{"compound": "α-silicon nitride", "space_group": "P31c", "system": "oxygen replacing nitrogen (site 4 of 4), substituted fraction x = 1/16", "method": "PBEsol", "unit-cell parameter a [Å]": 7.823, "lattice parameter c [Å]": 5.652, "mean distance between the dopant and its 3 nearest neighbours [Å]": 1.810, "relative change in volume per atom [%]": 0.761}
{"compound": "hexagonal Sn2CGe", "space_group": "P63mc", "system": "(10-10) surface, 16.9 Å thick layer", "method": "r²SCAN", "remark": "doubtful: it includes the strain energy of another functional's geometry", "surface energy [J/m²]": 0.5}
{"compound": "monoclinic WTaO3", "space_group": "Cm", "method": "revTPSS", "remark": "doubtful: it includes the strain energy of another functional's geometry", "enthalpy of formation [eV/atom]": -1.8}
{"compound": "tetragonal ordered W0.5Mo0.5O3", "space_group": "P4/nmm", "system": "vanadium replacing molybdenum, substituted fraction x = 1/4", "method": "PBE", "substitution energy E_sub [eV]": 0.9}